First-principles data

With r2SCAN+rVV10, we obtain for RbAg2VO4 (space group I-42m) a density-of-states mass of the electrons of 1.31 mₑ, a density-of-states mass of the holes of 1.33 mₑ, an electrons' least distance to the next band, among the states near their edge of 0.75 eV, an electron mass in the lightest direction of 0.89 mₑ, an electron mass in the heaviest direction of 1.11 mₑ and a distance from the electrons' edge to the other spin's of 0.00 eV.
With r2SCAN+U+rVV10, without spin-orbit coupling, at 300 K, we obtain for MgNi4O8 (space group R-3m) a density-of-states mass of the electrons of 2.31 mₑ and a density-of-states mass of the holes of 4.65 mₑ.
Calculations on ZnGa2SiN4 (space group Pmn21) with r2SCAN, without spin-orbit coupling, at 300 K yield a density-of-states mass of the electrons of 0.26 mₑ and a density-of-states mass of the holes of 1.57 mₑ.
Calculations on SiC (space group Pnnm) with r2SCAN yield a density-of-states mass of the electrons of 0.60 mₑ, a density-of-states mass of the holes of 1.97 mₑ, an electrons' least distance to the next band, among the states near their edge of 0.50 eV, an electron mass in the lightest direction of 0.28 mₑ, an electron mass in the heaviest direction of 0.44 mₑ and a distance from the electrons' edge to the other spin's of 0.00 eV. Measurements on SiC (phase not stated) find an electron mass of 0.6 m_e (mean value).
Calculations on La6XeO12 (space group R-3) with r2SCAN+rVV10 yield a density-of-states mass of the electrons of 1.84 mₑ, a density-of-states mass of the holes of 2.46 mₑ, an electrons' least distance to the next band, among the states near their edge of 0.87 eV, an electron mass in the lightest direction of 1.39 mₑ, an electron mass in the heaviest direction of 3.88 mₑ and a distance from the electrons' edge to the other spin's of 0.00 eV.
With r2SCAN, we obtain for CuMgBeAlS4 (space group P2_1/c) a density-of-states mass of the electrons of 1.12 mₑ, a density-of-states mass of the holes of 6.11 mₑ, an electrons' least distance to the next band, among the states near their edge of 0.05 eV, an electron mass in the lightest direction of 0.50 mₑ, an electron mass in the heaviest direction of 0.70 mₑ and a distance from the electrons' edge to the other spin's of 0.00 eV.
With r2SCAN+U, without spin-orbit coupling, at 300 K, we obtain for Zn6Ni23FeO30 (space group Cm) a density-of-states mass of the electrons of 0.24 mₑ and a density-of-states mass of the holes of 12.77 mₑ.
Calculations on Zn2SnSiP4 (space group I-4) with r2SCAN, without spin-orbit coupling, at 300 K yield a density-of-states mass of the electrons of 0.47 mₑ and a density-of-states mass of the holes of 1.20 mₑ.